DFT results

trigonal Hf2O [P-3m1, no. 164] | DFT (LDA) | electronic DOS in a window of about ±0.2 eV centered on the Fermi energy: 0.254 states/eV per atom | average Fermi velocity: 6.140 10⁵ m/s
orthorhombic GaAgY2 [Amm2, no. 38] | WC | electronic DOS in a window of about ±0.2 eV centered on the Fermi energy: 0.884 states/eV per atom | average Fermi velocity: 2.798 10⁵ m/s
trigonal Sn2Sc6C [P-3m1, no. 164], on the lattice of Sc6Sn2O | r2SCAN-L | electronic DOS in a window of about ±0.2 eV centered on the Fermi energy: 1.219 states/eV per atom
Ta2Si [I4/mcm], +1.2% biaxial strain in the (110) plane | DFT (r2SCAN) | electronic DOS in a window of about ±0.2 eV centered on the Fermi energy: 0.505 states/eV per atom | energy difference ΔE with respect to the unstrained lattice: 6.191 meV atom⁻¹ | average in-plane stress (σ_xx + σ_yy)/2 (tensile > 0): 4.926 GPa
tetragonal TlV2 [I4/mmm, no. 139] | DFT (r2SCAN) | electronic DOS in a window of about ±0.2 eV centered on the Fermi energy: 0.636 states/eV per atom | average Fermi velocity: 3.867 10⁵ m/s
hexagonal Au5Sr [P6/mmm, no. 191] | DFT (LDA) (remark: doubtful) | electronic DOS in a window of about ±0.2 eV centered on the Fermi energy: 0.379 states/eV per atom
orthorhombic Al2MgBaSi [Imm2, no. 44] | DFT (PBEsol) | electronic DOS in a window of about ±0.2 eV centered on the Fermi energy: 0.323 states/eV per atom | G_Hill: 38.18 GPa | E_Hill: 92.62 GPa | isotropic Poisson ratio (VRH): 0.213 | v_L (polycrystal): 5.452 km s⁻¹ | isotropic aggregate V_S: 3.292 km s⁻¹
trigonal Zr2Hf2C [P-3m1, no. 164] | mBEEF | electronic DOS in a window of about ±0.2 eV centered on the Fermi energy: 0.625 states/eV per atom